CsNb14P7S14 [P-6]; r²SCAN+rVV10; mass density: 4.24 g/cm3; formation energy ΔE_cp relative to the most competing phases: 56 meV atom⁻¹; cohesive energy E_c: 5.72 eV per atom; Fermi-level density of states: 0.51 per eV per atom